At the LAK ΔSCF on r2SCAN geometries level, a Ga atom (neighbours O at 1.84, 1.87 and 1.87 Å; H at 1.56 Å; nearest metal Zn at 3.08 Å; 1.56 Å from the defect) at an O vacancy holding one H (charge +1; as H on metal; the missing O was bonded to 2 Ga and 1 Zn; nearest metals Ga at 1.8 Å, Zn at 2.1 Å, Ga at 2.7 Å, Ga at 3.6 Å and Ga at 3.6 Å) in amorphous Ga-Zn-O with Ga:Zn = 2:1 (remark: not checked against measurements; a learned potential made the glass; without the cell's charged background, about 0.2 eV higher per unit of positive charge) shows an E_B(Ga 2p) − ⟨E_B(Ga 2p, defect-free film)⟩ of -0.17 eV.